Calculated properties

Q: What does r2SCAN+rVV10 on r2SCAN geometries give for cleavage fracture on a (10-10) plane decorated with In_Al substitutional defects in hexagonal AlN (P63mc) (wurtzite, 1.62 In atoms/nm² (1 per 4 primitive surface cells), charge-neutral supercell, cleaved across an interlayer spacing of 1.79 Å, both faces terminated by Al and N) (remark: not checked against measurements)?
A: The change in the rigid work of separation per In atom (from the pure crystal's) is -0.90 eV, the peak traction (in rigid separation, estimated at r2SCAN's peak opening) is 44.0 GPa and the relative change in the peak traction (from the pure crystal's, estimated at r2SCAN's peak opening) is -2.9 %.